Compound; Symmetry; Functional; Remark; E_form [eV per atom]
PdNa2As2; Cmcm; DFT (r2SCAN); doubtful: it includes the strain energy of another functional's geometry; -0.5
ordered In0.4Al0.6Sb; Imm2; LAK; doubtful: it includes the strain energy of another functional's geometry; -0.3